Simulation summary

Task: estimate the HSE06-D3(BJ)//r2SCAN+rVV10 result for the reaction NH2* + BuNH2 → C4H10N* + NH3 (BuNH2 = butylamine) on amorphous Si3N4 with 4.3 NH2 and 4.3 NH per nm² (1.16 nm² cell) (remark: not checked against measurements; its edge-sharing tetrahedra may be unusually reactive; one patch of a glass that a learned potential made; the slab has a lower form).
Answer: reaction energy from the separated reactants to the adsorbed products -0.75 eV, reaction energy from the separated reactants to the separated products -0.26 eV and byproduct desorption energy, E_des 0.49 eV

Q: What does optB88-vdW//r2SCAN+rVV10 give for the reaction Et2S → C4H9S* + H* (by C-H scission; Et2S = diethyl sulfide) on bare (0001) face of ruthenium (1.01 nm² periodic slab model) (remark: not checked against measurements)?
A: The reaction energy from the separated reactants to the adsorbed products, with the surface annealed is -2.25 eV.

Q: What does DFT-r2SCAN give for V_O in amorphous In-Ga-Zn-O (In:Ga:Zn = 4:1:1 at. ratio) (mean for O sites with a first coordination shell of 1 In, 1 Ga and 1 Zn) (remark: a learned potential made the glass; not checked against measurements)?
A: The E − ⟨E⟩ over O sites at q = +2 is 0.30 eV.

Task: estimate the CCSD(T)//ωB97X-D3(BJ) result for the gas-phase dissociative ionization e⁻ + WO2Me → WO2 + CH3⁺ + 2 e⁻ (remark: not checked against measurements; some of this molecule's thresholds have a large triples correction).
Answer: thermodynamic energy threshold E_thr at 0 K 13.08 eV

Task: estimate the r2SCAN+rVV10 result for Al0.75Sc0.25N (wurtzite), Ga content 8.33% of cation sites ((0001)-oriented film at -1% epitaxial strain, biaxial, one Al32Sc12Ga4N48 special quasirandom structure, uniform switching through the hexagonal layered (h-BN-type) phase) (remark: this method missed its lab check; real films switch at far lower fields).
Answer: intrinsic coercive field from the maximum slope of the switching path, forward 32.0 MV/cm and intrinsic Ec from the steepest slope of the path (backward) 31.4 MV/cm

Task: estimate the a collision-limit estimate on PBE0-D3(BJ) result for the gas-phase reaction [MgMe2]2 → 2 MgMe2 (remark: not checked against measurements).
Answer: log10 of the upper-bound first-order rate constant (s⁻¹) in the high-pressure limit at 200 °C 4.5, log10 of the upper-bound first-order rate constant (s⁻¹) in the high-pressure limit at 300 °C 6.6 and log10 of the upper-bound first-order rate constant (s⁻¹) in the high-pressure limit at 400 °C 8.0

Task: estimate the r2SCAN-D4//ωB97X-D3(BJ) result for the gas-phase dissociative ionization e⁻ + ZnMe2(NH3) → ZnMe(NH3) + CH3⁺ + 2 e⁻ (remark: not checked against measurements).
Answer: thermodynamic energy threshold E_thr at 0 K 13.10 eV

Task: estimate the r2SCAN+rVV10 result for one adsorbed Ir atom on an Mo(110) substrate.
Answer: d_min(adatom–Mo) at the saddle point of the lowest-energy hopping path 2.37 Å, vertical distance above the clean surface's outermost atom at the saddle of the minimum-barrier hop 1.84 Å, Bader charge at the saddle point for the most favorable hop -0.84 e and magnitude of the adatom's Hirshfeld magnetic moment (spin only) at the easiest hop's transition state 0.00 μB